Relaxed structures from a DFT study of these cases:
- a Ga vacancy with added H near the interface of Si3N4 on the polar faces of Al0.25Ga0.75N
- a Ga vacancy near the interface of Si3N4 on the polar faces of Al0.25Ga0.75N

They can include metastable forms and reference structures, such as a clean host or a free molecule. Learned potentials proposed many of the starting structures, and made any amorphous part.

A periodic cell (Al20Ga54H22N146Si50, charge -1, net moment 1 μB), relaxed in r2SCAN:
292
Lattice="11.4786 0 0 -0.4415 11.4701 0 -0.3003 -0.2072 23.7841" pbc="T T T"
H 7.26 10.335 0.008
N 10.199 1.202 0.468
N 0.044 6.63 0.534
N 9.175 4.408 0.674
N 6.99 1.983 0.772
N 3.833 2.716 0.832
N 0.751 3.522 0.833
N 6.09 5.027 0.763
N 2.126 8.899 0.826
N 10.563 9.682 0.805
N 4.304 11.081 0.773
N 1.637 0.417 0.929
N 3.104 5.803 0.926
N 8.302 7.37 0.904
N 5.239 8.041 0.893
N 7.466 10.427 0.992
Ga 8.74 2.5 1.241
Al 0.407 1.679 1.348
Ga 10.139 7.858 1.32
Al 9.249 10.969 1.302
Ga 6.536 0.283 1.421
Ga 3.358 0.894 1.435
Ga 5.689 3.189 1.398
Ga 10.952 4.871 1.395
Ga 7.836 5.571 1.44
Al 4.762 6.269 1.444
Ga 1.796 7.048 1.365
Al 0.841 10.189 1.401
Ga 2.58 4.1 1.454
Ga 6.984 8.633 1.522
Ga 3.902 9.331 1.488
N 8.789 2.517 3.244
N 9.227 10.938 3.216
N 0.362 1.755 3.259
N 10.965 4.842 3.301
N 10.102 7.839 3.272
N 0.863 10.076 3.309
N 6.525 0.211 3.362
N 3.491 0.955 3.377
N 5.663 3.32 3.352
N 2.577 4.058 3.399
N 7.824 5.543 3.355
N 4.824 6.328 3.362
N 1.741 7.112 3.353
N 6.942 8.613 3.424
N 3.898 9.321 3.409
Ga 1.684 0.445 3.918
Ga 10.1 1.244 3.93
Ga 6.999 2.014 3.936
Al 3.042 5.83 3.927
Ga 10.547 9.645 3.916
Ga 3.903 2.754 3.99
Ga 0.805 3.518 3.967
Ga 9.203 4.289 3.954
Al 6.088 5.057 3.973
Ga -0.029 6.607 3.981
Ga 8.327 7.343 3.961
Al 5.216 8.078 4.008
Al 2.139 8.854 3.987
Ga 7.451 10.431 3.954
Ga 4.343 11.144 4.034
N 3.001 5.844 5.846
N 1.695 0.459 5.884
N 10.102 1.231 5.874
N 6.992 1.956 5.902
N 3.897 2.749 5.928
N 0.777 3.542 5.917
N 9.255 4.303 5.898
N 6.105 5.041 5.854
N -0.016 6.551 5.911
N 8.318 7.358 5.877
N 5.188 8.13 5.885
N 2.167 8.851 5.884
N 10.536 9.644 5.86
N 7.415 10.45 5.896
N 4.37 11.129 5.982
Al 6.553 0.209 6.535
Ga 8.77 2.499 6.518
Ga 5.673 3.26 6.539
Ga 2.57 4.053 6.527
Al 10.987 4.81 6.529
Ga 7.875 5.566 6.506
Ga 4.775 6.32 6.521
Al 1.717 7.096 6.492
Ga 10.103 7.855 6.54
Ga 6.98 8.639 6.503
Al 3.893 9.364 6.526
Ga 0.825 10.138 6.526
Ga 9.216 10.903 6.505
Ga 3.453 0.963 6.568
Ga 0.386 1.736 6.561
N 6.528 0.216 8.437
N 11.006 4.781 8.42
N 7.81 5.544 8.433
N 1.727 7.1 8.379
N 10.07 7.804 8.396
N 6.939 8.621 8.442
N 3.923 9.331 8.415
N 9.062 11.059 8.405
N 3.421 1.003 8.529
N 0.428 1.702 8.53
N 8.764 2.509 8.457
N 5.631 3.281 8.494
N 2.617 4.008 8.485
N 4.824 6.317 8.477
N 0.915 10.211 8.489
H -0.003 9.886 8.822
Ga 9.205 4.332 9.028
Ga -0.07 6.649 9.024
Ga 8.354 7.378 9.011
Al 5.226 8.091 9.035
Ga 10.112 1.249 9.139
Ga 6.989 1.997 9.095
Al 3.901 2.76 9.107
Ga 0.842 3.527 9.138
Al 6.107 5.035 9.054
Ga 3.013 5.821 9.094
Ga 2.163 8.843 9.134
Ga 7.417 10.385 9.105
Ga 4.308 11.135 9.074
Al 1.719 0.471 9.198
N 6.134 5.018 10.946
N 8.356 7.405 10.926
N 5.215 8.101 10.922
N 3.911 2.783 11.007
N 9.197 4.328 10.953
N 2.966 5.859 11.042
N -0.016 6.674 10.951
N 4.274 11.062 11.015
N 1.712 0.489 11.114
N 10.079 1.325 11.065
N 7.045 1.992 11.066
N 0.821 3.516 11.134
N 2.182 8.831 11.095
N 7.446 10.424 11.054
Ga 10.968 4.903 11.517
N 10.587 9.83 11.475
Ga 6.484 0.173 11.597
Al 8.793 2.593 11.585
Ga 5.681 3.248 11.631
Ga 7.876 5.648 11.576
Ga 4.787 6.286 11.557
Ga 10.12 8 11.576
Ga 6.999 8.608 11.568
Al 3.93 9.28 11.618
Ga 3.495 0.987 11.712
Al 0.359 1.728 11.666
Al 1.663 7.096 11.679
Ga 2.603 4.075 11.782
Ga 9.18 11.023 11.754
Ga 0.918 10.144 11.905
H 0.24 1.553 13.246
H 3.806 1.165 13.304
N 6.089 0.003 13.425
N 8.933 2.95 13.396
N 10.797 5.195 13.453
N 8.061 5.766 13.502
N 5.002 6.117 13.458
N 9.987 7.783 13.497
N 6.983 8.283 13.458
N 1.398 7.163 13.558
N 4.068 8.694 13.569
N 5.573 3.158 13.721
N 2.951 4.277 13.662
N 8.997 0.031 13.834
H 6.545 3.401 13.947
H -0.016 4.523 13.859
Si 9.145 4.57 13.933
N 1.629 9.85 13.854
Si 8.401 7.41 14.003
Si 5.494 7.622 14.045
H 4.269 9.629 13.959
Si -0.215 6.84 14.111
Si 4.556 4.661 14.209
H 0.441 2.656 14.297
Si 2.392 8.35 14.328
H 9.306 10.987 14.342
Si 5.568 1.343 14.426
Si 6.946 11.203 14.499
Si 8.816 1.729 14.578
N 0.552 3.386 15.017
Si 2.172 3.899 15.123
Si 0.906 10.605 15.124
N 7.225 1.405 15.152
N 1.517 0.811 15.386
N 10.676 10.644 15.543
N 9.204 4.331 15.605
N 3.37 2.737 15.713
N 8.464 7.858 15.719
N 4.643 0.457 15.776
N 10.081 1.842 15.783
N 5.69 7.655 15.762
N 6.58 10.182 15.795
N 4.709 4.836 15.946
N -0.378 6.792 15.875
Si 10.613 3.461 16.03
N 2.809 8.042 16.024
Si -0.112 0.809 16.134
Si 3.017 1.177 16.149
H 9.052 5.129 16.206
N 1.952 5.252 16.255
Si 7.036 8.592 16.293
Si 9.808 7.588 16.746
Si 4.54 3.345 16.838
Si 4.375 7.929 16.756
N 1.29 10.035 16.775
Si 5.26 10.865 16.778
H 6.411 2.055 16.911
Si 0.501 5.754 17.006
Si 3.447 5.395 17.055
Si -0.363 10.203 17.161
N 4.248 9.574 17.401
N 11.071 4.211 17.474
Si 2.512 9.164 17.459
N 5.698 2.365 17.581
H 6.811 6.048 17.693
N 2.591 1.355 17.799
N 10.303 8.917 17.8
N -0.151 0.32 17.868
N 9.4 6.439 17.945
N 6.857 0.122 18.035
N 4.062 6.698 17.96
N 7.085 8.768 18.011
N 3.498 4.006 18.059
H 2.02 0.624 18.195
N 0.609 6.745 18.45
H 8.759 2.138 18.477
Si 7.93 5.995 18.647
Si 7.372 10.36 18.736
Si 2.668 2.737 18.794
Si 10.061 3.887 18.908
Si 5.923 1.279 19.006
N 9.636 2.207 18.989
N 8.353 4.431 19.196
Si 10.568 6.513 19.226
N 2.111 8.845 19.2
Si 10.358 0.686 19.279
N 8.977 10.67 19.369
Si 10.112 9.296 19.499
Si 6.502 8.127 19.572
Si 4.275 6.279 19.678
N 4.979 -0.056 19.812
N 1.29 3.029 19.821
Si 1.607 7.266 19.8
N 10.925 4.979 19.937
N 3.797 2.312 19.993
N 5.426 4.906 20.023
N 2.566 5.859 20.136
N 7.499 6.864 20.103
N 4.895 7.925 20.132
N 6.395 2.48 20.231
N 9.904 7.771 20.176
N 6.638 9.756 20.175
Si 7.108 4.048 20.293
N 2.141 0.318 20.369
Si 1.719 10.063 20.439
Si 1.121 4.654 20.469
N -0.027 9.888 20.459
Si 4.892 3.374 20.612
Si 3.773 0.748 20.651
Si 4.783 9.741 20.657
Si 1.126 1.598 20.907
N 10.986 0.936 21
H -0.386 10.705 20.97
Si 8.696 7.375 21.322
N 0.708 7.37 21.422
H 0.167 8.234 21.379
N 3.14 9.879 21.534
Si 7.262 10.096 21.771
N 8.367 0.286 22.013
N 7.349 4.322 22.033
N 0.774 4.83 22.183
N 9.546 6.031 22.216
N 8.209 8.749 22.174
N 4.073 0.945 22.331
N 4.509 3.65 22.269
N 5.532 10.152 22.262
H 7.564 0.828 22.356
Si 9.807 1.259 22.373
N 1.668 2.299 22.393
N 10.108 3.038 22.374
H 5.476 6.143 22.392
Si -0.162 6.243 22.502
Si 8.958 4.406 22.686
Si 5.766 4.752 22.796
Si 4.05 10.831 22.81
Si 3.423 2.416 22.896
Si 0.371 3.351 22.895
H 1.904 8.672 23.589
H 10.21 9.452 23.565
H 7.946 7.316 23.677
H 4.961 7.889 23.656

A periodic cell (Al20Ga54H22N146Si50), relaxed in r2SCAN:
292
Lattice="11.4786 0 0 -0.4415 11.4701 0 -0.3003 -0.2072 23.7841" pbc="T T T"
H 7.254 10.332 0.011
N 10.195 1.201 0.468
N 0.04 6.63 0.533
N 9.172 4.407 0.674
N 6.986 1.981 0.774
N 3.83 2.715 0.833
N 0.748 3.521 0.834
N 6.087 5.025 0.764
N 2.124 8.898 0.824
N 10.558 9.681 0.805
N 4.301 11.081 0.774
N 1.634 0.418 0.932
N 3.099 5.801 0.937
N 8.298 7.369 0.907
N 5.237 8.041 0.895
N 7.462 10.426 0.995
Ga 8.736 2.498 1.243
Ga 10.135 7.858 1.322
Al 9.245 10.967 1.305
Ga 6.532 0.281 1.426
Ga 3.357 0.893 1.438
Al 0.401 1.679 1.351
Ga 5.687 3.188 1.4
Ga 10.948 4.87 1.397
Ga 7.834 5.571 1.442
Al 4.764 6.27 1.445
Ga 1.788 7.052 1.367
Al 0.836 10.185 1.4
Ga 2.575 4.092 1.457
Ga 6.981 8.633 1.527
Ga 3.898 9.331 1.49
N 8.786 2.514 3.247
N 9.224 10.936 3.22
N 0.358 1.751 3.262
N 10.962 4.838 3.303
N 10.101 7.837 3.275
N 0.859 10.075 3.306
N 6.52 0.208 3.368
N 3.484 0.952 3.38
N 5.658 3.317 3.355
N 2.574 4.056 3.4
N 7.821 5.541 3.358
N 4.82 6.326 3.363
N 1.739 7.109 3.353
N 6.939 8.613 3.431
N 3.894 9.32 3.411
Ga 1.679 0.439 3.925
Ga 10.096 1.24 3.934
Ga 6.995 2.012 3.936
Al 3.04 5.828 3.929
Ga 10.547 9.644 3.92
Ga 3.899 2.749 3.991
Ga 0.802 3.513 3.967
Ga 9.2 4.285 3.952
Al 6.085 5.054 3.972
Ga -0.031 6.604 3.978
Ga 8.324 7.341 3.959
Al 5.211 8.078 4.009
Al 2.134 8.854 3.991
Ga 7.449 10.431 3.958
Ga 4.338 11.141 4.037
N 3.001 5.839 5.848
N 1.688 0.456 5.884
N 10.097 1.226 5.884
N 6.987 1.955 5.905
N 3.893 2.744 5.931
N 0.776 3.537 5.919
N 9.254 4.298 5.9
N 6.103 5.038 5.855
N -0.016 6.545 5.911
N 8.317 7.355 5.88
N 5.185 8.128 5.887
N 2.162 8.843 5.882
N 10.535 9.642 5.864
N 7.416 10.453 5.906
N 4.363 11.126 5.987
Al 6.544 0.208 6.532
Ga 8.765 2.496 6.515
Ga 5.667 3.256 6.536
Ga 2.569 4.049 6.526
Al 10.988 4.804 6.523
Ga 7.873 5.56 6.496
Ga 4.774 6.319 6.518
Al 1.721 7.095 6.489
Ga 10.109 7.854 6.517
Ga 6.974 8.639 6.497
Al 3.882 9.36 6.53
Ga 9.213 10.905 6.503
Ga 3.441 0.956 6.575
Ga 0.386 1.729 6.562
Ga 0.822 10.131 6.579
N 6.541 0.21 8.438
N 11.008 4.769 8.419
N 7.814 5.533 8.43
N 1.735 7.093 8.379
N 10.06 7.74 8.378
N 6.942 8.621 8.442
N 3.933 9.32 8.42
N 3.43 1.014 8.537
N 0.424 1.695 8.537
N 8.767 2.492 8.459
N 5.634 3.279 8.496
N 2.619 4.008 8.488
N 4.829 6.311 8.479
N 0.985 10.229 8.474
N 9.166 10.949 8.45
H 9.865 10.269 8.769
Ga 9.208 4.314 9.017
Al 6.106 5.028 9.047
Ga -0.044 6.627 9.008
Ga 8.328 7.359 8.995
Al 5.225 8.086 9.028
Ga 10.107 1.235 9.124
Ga 6.987 1.994 9.09
Al 3.903 2.761 9.105
Ga 0.85 3.512 9.131
Ga 3.019 5.821 9.088
Ga 2.123 8.867 9.121
Ga 7.418 10.392 9.092
Ga 4.303 11.129 9.058
Al 1.713 0.437 9.188
N 9.203 4.323 10.949
N 6.141 5.013 10.945
N -0.006 6.665 10.941
N 8.354 7.403 10.913
N 5.22 8.094 10.92
N 3.914 2.782 11.013
N 2.973 5.854 11.046
N 4.275 11.057 11.009
N 1.711 0.477 11.129
N 10.078 1.306 11.064
N 7.046 1.986 11.067
N 0.826 3.508 11.137
N 2.181 8.825 11.1
N 7.455 10.421 11.051
Ga 10.976 4.889 11.505
Ga 10.118 7.954 11.531
Ga 6.482 0.167 11.585
Al 8.793 2.588 11.577
Ga 5.687 3.244 11.628
Ga 7.88 5.641 11.556
Ga 4.795 6.282 11.551
Ga 6.995 8.61 11.556
Al 3.932 9.273 11.601
N 10.573 9.809 11.634
Ga 3.504 0.982 11.698
Al 0.36 1.719 11.665
Al 1.674 7.094 11.67
Ga 2.608 4.071 11.774
Ga 9.145 11.047 11.817
Ga 0.957 10.142 11.924
H 0.222 1.55 13.246
H 3.864 1.177 13.308
N 6.094 -0.014 13.415
N 8.928 2.957 13.39
N 10.804 5.197 13.446
N 6.978 8.293 13.45
N 8.087 5.789 13.493
N 5.027 6.109 13.458
N 9.983 7.75 13.455
N 1.404 7.163 13.557
N 4.069 8.687 13.564
N 5.575 3.157 13.722
N 2.959 4.288 13.669
N 9.003 0.029 13.835
H -0.011 4.52 13.854
Si 9.157 4.571 13.93
H 4.274 9.625 13.948
N 1.634 9.848 13.86
H 6.548 3.385 13.953
Si 8.382 7.435 14.007
Si 5.493 7.628 14.046
Si -0.196 6.826 14.115
Si 4.573 4.657 14.217
H 0.443 2.657 14.296
Si 2.401 8.351 14.331
Si 5.545 1.329 14.401
H 9.31 10.997 14.362
Si 6.942 11.204 14.498
Si 8.808 1.738 14.577
N 0.548 3.394 15.01
N 7.216 1.404 15.134
Si 2.164 3.914 15.132
Si 0.906 10.607 15.128
N 1.514 0.814 15.379
N 10.674 10.643 15.539
N 9.204 4.337 15.6
N 3.357 2.75 15.712
N 8.472 7.885 15.708
N 4.636 0.46 15.766
N 10.078 1.846 15.776
N 5.694 7.658 15.761
N 6.578 10.187 15.794
N 4.715 4.839 15.949
N -0.382 6.798 15.867
Si 10.611 3.463 16.031
N 2.813 8.043 16.022
Si -0.117 0.81 16.133
Si 3.012 1.18 16.143
H 9.048 5.132 16.206
N 1.95 5.264 16.254
Si 7.035 8.603 16.298
Si 9.808 7.596 16.75
Si 4.542 3.349 16.841
Si 4.379 7.932 16.759
N 1.289 10.035 16.773
Si 5.259 10.874 16.779
H 6.407 2.053 16.908
Si 0.496 5.758 17.011
Si 3.448 5.401 17.058
Si -0.364 10.207 17.163
N 4.245 9.579 17.394
N 11.07 4.216 17.471
Si 2.51 9.167 17.465
N 5.692 2.361 17.576
H 6.811 6.049 17.688
N 2.589 1.36 17.791
N 10.302 8.921 17.799
N -0.153 0.325 17.863
N 9.397 6.442 17.938
N 6.852 0.126 18.033
N 4.063 6.703 17.959
N 7.085 8.771 18.011
N 3.492 4.007 18.053
H 2.012 0.63 18.183
N 0.605 6.751 18.445
H 8.741 2.144 18.508
Si 7.926 5.997 18.646
Si 7.37 10.365 18.738
Si 2.667 2.737 18.796
Si 10.058 3.889 18.91
Si 5.916 1.281 19.011
N 9.637 2.21 18.985
N 8.353 4.434 19.195
Si 10.564 6.517 19.226
N 2.109 8.847 19.198
Si 10.356 0.689 19.281
N 8.976 10.674 19.364
Si 10.108 9.3 19.502
Si 6.5 8.13 19.576
Si 4.276 6.282 19.682
N 4.976 -0.058 19.81
N 1.291 3.03 19.822
Si 1.604 7.269 19.801
N 10.928 4.983 19.933
N 3.806 2.309 19.982
N 5.423 4.907 20.018
N 2.564 5.86 20.13
N 7.497 6.864 20.1
N 4.893 7.928 20.131
N 6.397 2.483 20.228
N 9.899 7.774 20.174
N 6.637 9.759 20.175
Si 7.108 4.051 20.294
N 2.139 0.322 20.362
Si 1.717 10.066 20.439
Si 1.123 4.656 20.471
N -0.029 9.891 20.456
Si 4.892 3.374 20.613
Si 3.771 0.747 20.651
Si 4.78 9.742 20.66
Si 1.123 1.597 20.908
N 10.984 0.937 20.998
H -0.388 10.707 20.97
Si 8.693 7.375 21.324
N 0.705 7.37 21.418
H 0.165 8.235 21.378
N 3.136 9.882 21.532
Si 7.26 10.098 21.774
N 8.364 0.287 22.012
N 7.346 4.324 22.032
N 0.773 4.83 22.183
N 9.545 6.03 22.213
N 8.206 8.75 22.173
N 4.07 0.946 22.329
N 4.504 3.651 22.268
N 5.529 10.153 22.262
H 7.561 0.828 22.358
Si 9.803 1.259 22.376
N 1.665 2.298 22.393
N 10.106 3.039 22.373
H 5.471 6.142 22.392
Si -0.165 6.243 22.503
Si 8.955 4.405 22.688
Si 5.763 4.752 22.798
Si 4.048 10.832 22.812
Si 3.421 2.415 22.898
Si 0.367 3.35 22.896
H 1.903 8.671 23.587
H 10.201 9.451 23.565
H 7.94 7.315 23.68
H 4.961 7.891 23.659

A periodic cell (Al20Ga54H22N146Si50), relaxed in r2SCAN:
292
Lattice="11.4786 0 0 -0.4415 11.4701 0 -0.3003 -0.2072 23.7841" pbc="T T T"
H 7.255 10.325 0.011
N 10.196 1.201 0.466
N 0.041 6.63 0.535
N 9.173 4.407 0.675
N 6.988 1.98 0.775
N 3.831 2.716 0.832
N 0.75 3.521 0.833
N 6.088 5.025 0.765
N 2.126 8.898 0.826
N 10.561 9.68 0.805
N 4.302 11.081 0.773
N 1.636 0.417 0.924
N 3.1 5.802 0.939
N 8.301 7.368 0.91
N 5.239 8.041 0.896
N 7.464 10.424 0.993
Ga 8.739 2.497 1.241
Al 0.405 1.676 1.347
Ga 10.137 7.859 1.324
Al 9.247 10.966 1.301
Ga 6.534 0.279 1.424
Ga 3.356 0.893 1.435
Ga 5.687 3.187 1.4
Ga 10.95 4.869 1.397
Ga 7.835 5.569 1.442
Al 4.765 6.27 1.445
Ga 1.79 7.052 1.366
Al 0.839 10.189 1.398
Ga 2.576 4.093 1.457
Ga 6.983 8.633 1.528
Ga 3.9 9.331 1.488
N 8.787 2.512 3.244
N 9.226 10.936 3.215
N 0.359 1.753 3.256
N 10.964 4.839 3.304
N 10.102 7.839 3.281
N 0.861 10.075 3.305
N 6.524 0.207 3.365
N 3.49 0.953 3.376
N 5.661 3.317 3.354
N 2.576 4.056 3.4
N 7.822 5.54 3.36
N 4.822 6.326 3.364
N 1.739 7.109 3.356
N 6.942 8.611 3.433
N 3.896 9.32 3.409
Ga 1.682 0.443 3.918
Ga 10.099 1.239 3.933
Ga 6.998 2.01 3.936
Ga 9.201 4.281 3.949
Al 3.042 5.827 3.926
Ga 10.549 9.652 3.917
Ga 3.901 2.749 3.99
Ga 0.804 3.511 3.965
Al 6.085 5.053 3.971
Ga -0.029 6.602 3.975
Ga 8.324 7.34 3.958
Al 5.212 8.079 4.008
Al 2.135 8.856 3.988
Ga 7.454 10.431 3.959
Ga 4.341 11.142 4.035
N 3 5.841 5.848
N 1.691 0.463 5.876
N 10.102 1.228 5.875
N 6.991 1.953 5.904
N 3.896 2.747 5.93
N 0.778 3.54 5.917
N 9.254 4.295 5.898
N 6.105 5.038 5.856
N -0.024 6.548 5.921
N 8.324 7.352 5.889
N 5.188 8.128 5.887
N 2.165 8.843 5.878
N 10.537 9.647 5.864
N 7.417 10.448 5.9
N 4.366 11.127 5.985
Al 6.55 0.205 6.535
Ga 8.77 2.487 6.519
Ga 5.67 3.253 6.535
Ga 2.571 4.049 6.523
Al 10.986 4.797 6.515
Ga 7.873 5.552 6.489
Ga 4.775 6.32 6.516
Al 1.724 7.098 6.485
Ga 10.11 7.863 6.463
Ga 6.974 8.646 6.495
Al 3.884 9.364 6.528
Ga 9.216 10.91 6.55
Ga 3.444 0.958 6.572
Ga 0.385 1.729 6.559
Ga 0.828 10.144 6.57
N 6.523 0.214 8.439
N 10.998 4.794 8.415
N 7.828 5.552 8.428
N 1.735 7.098 8.378
N 10.077 7.81 8.393
N 6.941 8.626 8.442
N 3.933 9.323 8.418
N 9.119 10.993 8.434
N 3.429 1.018 8.535
N 0.422 1.705 8.532
N 8.766 2.51 8.46
N 5.637 3.286 8.495
N 2.616 4.014 8.487
N 4.832 6.315 8.477
N 0.99 10.23 8.46
H 10.295 8.762 8.709
Ga 9.207 4.311 9.024
Al 6.112 5.032 9.044
Ga -0.014 6.597 9.019
Ga 8.288 7.358 9.005
Al 5.223 8.093 9.029
Ga 10.104 1.193 9.115
Ga 6.991 1.991 9.086
Al 3.903 2.764 9.102
Ga 0.845 3.512 9.125
Ga 3.026 5.822 9.088
Ga 2.128 8.876 9.119
Ga 7.451 10.408 9.088
Ga 4.298 11.133 9.06
Al 1.703 0.436 9.176
N 6.142 5.016 10.943
N -0.013 6.668 10.942
N 8.358 7.405 10.913
N 5.219 8.095 10.921
N 3.911 2.783 11.01
N 9.202 4.326 10.954
N 2.971 5.857 11.044
N 4.268 11.057 11.01
N 1.705 0.474 11.118
N 10.077 1.308 11.061
N 7.045 1.987 11.065
N 0.824 3.512 11.131
N 2.179 8.825 11.098
N 7.446 10.421 11.055
Ga 10.974 4.885 11.513
Ga 6.477 0.168 11.583
Al 8.794 2.584 11.575
Ga 5.685 3.242 11.624
Ga 7.877 5.639 11.564
Ga 4.794 6.283 11.551
Ga 10.113 7.948 11.568
Ga 6.992 8.616 11.559
Al 3.929 9.275 11.602
N 10.568 9.797 11.64
Ga 3.495 0.981 11.697
Al 0.356 1.719 11.657
Al 1.674 7.096 11.673
Ga 2.606 4.071 11.772
Ga 9.144 11.044 11.791
Ga 0.952 10.145 11.919
H 0.233 1.556 13.24
H 3.835 1.173 13.302
N 6.09 -0.007 13.416
N 8.928 2.956 13.389
N 10.804 5.195 13.449
N 8.083 5.785 13.495
N 5.023 6.109 13.457
N 9.982 7.748 13.475
N 6.978 8.289 13.451
N 1.401 7.163 13.558
N 4.067 8.687 13.563
N 5.572 3.156 13.721
N 2.956 4.29 13.667
N 8.999 0.029 13.832
H -0.013 4.517 13.857
Si 9.155 4.568 13.932
H 4.272 9.626 13.949
N 1.631 9.849 13.857
H 6.546 3.386 13.95
Si 8.379 7.429 14.015
Si 5.491 7.627 14.047
Si -0.197 6.823 14.123
Si 4.571 4.657 14.216
H 0.444 2.655 14.298
Si 2.399 8.353 14.331
Si 5.552 1.334 14.407
H 9.308 10.994 14.353
Si 6.941 11.204 14.495
Si 8.811 1.735 14.575
N 0.548 3.394 15.011
N 7.219 1.404 15.137
Si 2.163 3.914 15.132
Si 0.904 10.607 15.127
N 1.513 0.814 15.379
N 10.673 10.643 15.54
N 9.204 4.337 15.602
N 3.356 2.751 15.711
N 8.468 7.88 15.714
N 4.637 0.464 15.767
N 10.078 1.845 15.776
N 5.692 7.659 15.76
N 6.577 10.187 15.793
N 4.713 4.839 15.948
N -0.382 6.795 15.873
Si 10.61 3.462 16.032
N 2.812 8.044 16.021
Si -0.117 0.809 16.133
Si 3.012 1.181 16.142
H 9.047 5.131 16.208
N 1.949 5.264 16.254
Si 7.033 8.603 16.3
Si 4.541 3.35 16.841
Si 9.807 7.595 16.753
Si 4.377 7.932 16.759
N 1.288 10.035 16.772
Si 5.259 10.875 16.779
H 6.408 2.056 16.91
Si 0.496 5.755 17.015
Si 3.447 5.402 17.058
Si -0.365 10.206 17.163
N 4.244 9.581 17.393
N 11.07 4.214 17.473
Si 2.509 9.167 17.465
N 5.692 2.363 17.577
H 6.811 6.05 17.69
N 2.587 1.362 17.79
N 10.302 8.921 17.801
N -0.153 0.325 17.863
N 9.397 6.441 17.942
N 6.852 0.127 18.033
N 4.062 6.704 17.959
N 7.083 8.773 18.012
N 3.492 4.008 18.053
H 2.01 0.632 18.182
N 0.605 6.75 18.448
H 8.743 2.144 18.502
Si 7.926 5.997 18.648
Si 7.369 10.366 18.739
Si 2.666 2.738 18.795
Si 10.058 3.889 18.913
Si 5.916 1.282 19.011
N 9.637 2.21 18.984
N 8.353 4.434 19.196
Si 10.564 6.517 19.229
N 2.108 8.848 19.198
Si 10.357 0.69 19.281
N 8.975 10.675 19.364
Si 10.108 9.301 19.503
Si 6.5 8.131 19.577
Si 4.276 6.282 19.683
N 4.976 -0.057 19.809
N 1.29 3.032 19.821
Si 1.605 7.27 19.803
N 10.928 4.983 19.935
N 3.805 2.31 19.981
N 5.423 4.907 20.018
N 2.565 5.861 20.131
N 7.497 6.865 20.102
N 4.893 7.928 20.13
N 6.397 2.483 20.228
N 9.899 7.774 20.176
N 6.637 9.76 20.175
Si 7.109 4.05 20.295
N 2.139 0.323 20.361
Si 1.716 10.068 20.439
Si 1.123 4.656 20.472
N -0.029 9.892 20.457
Si 4.892 3.375 20.613
Si 3.771 0.748 20.65
Si 4.78 9.743 20.66
Si 1.124 1.599 20.908
N 10.985 0.938 20.997
H -0.388 10.708 20.97
Si 8.693 7.376 21.326
N 0.705 7.371 21.419
H 0.165 8.237 21.379
N 3.136 9.883 21.531
Si 7.259 10.1 21.774
N 8.363 0.29 22.01
N 7.346 4.324 22.033
N 0.774 4.832 22.184
N 9.545 6.031 22.214
N 8.205 8.752 22.174
H 7.56 0.833 22.349
N 4.071 0.947 22.328
N 4.505 3.652 22.268
N 5.528 10.154 22.261
Si 9.804 1.259 22.375
N 1.667 2.301 22.391
N 10.107 3.04 22.372
H 5.471 6.142 22.393
Si -0.165 6.244 22.504
Si 8.956 4.406 22.688
Si 5.763 4.752 22.798
Si 4.047 10.833 22.812
Si 3.421 2.416 22.897
Si 0.369 3.352 22.896
H 1.903 8.67 23.588
H 10.206 9.448 23.565
H 7.943 7.314 23.683
H 4.965 7.891 23.659
